Calculated properties

Task: estimate the PBEsol result for RbCdAs (P4/nmm, #129).
Answer: stiffness matrix element C44 11.03 GPa, Poisson's ratio (Hill) 0.250, polycrystalline longitudinal sound velocity 2.963 km s⁻¹, speed of sound (shear waves, polycrystal) 1.711 km s⁻¹ and ΘD (elastic) 184.8 K

Task: estimate the SevenNet-l3i5 (machine-learned potential) result for BaAg2Ga2 (I4/mmm) (remark: doubtful: it relaxed to a cell whose proportions differ from the given one's by over 8%).
Answer: stiffness matrix element C44 19.59 GPa, Poisson's ratio (Hill) 0.360, polycrystalline longitudinal sound velocity 3.214 km s⁻¹, speed of sound (shear waves, polycrystal) 1.504 km s⁻¹ and ΘD (elastic) 174.5 K

Task: estimate the PET-OMAD-S (machine-learned potential) result for CsScO₂ (P4/nmm, #129).
Answer: stiffness matrix element C44 23.01 GPa, Poisson's ratio (Hill) 0.250, polycrystalline longitudinal sound velocity 3.849 km s⁻¹, speed of sound (shear waves, polycrystal) 2.221 km s⁻¹ and ΘD (elastic) 275.6 K

Q: What does PET-MAD-S 1.6+D3(BJ) (machine-learned potential) give for Rb₂AgAuTe₂ (P-6m2, #187)?
A: The stiffness matrix element C44 is 14.47 GPa, the Poisson's ratio (Hill) is 0.261, the polycrystalline longitudinal sound velocity is 2.946 km s⁻¹, the speed of sound (shear waves, polycrystal) is 1.675 km s⁻¹ and the ΘD (elastic) is 172.9 K.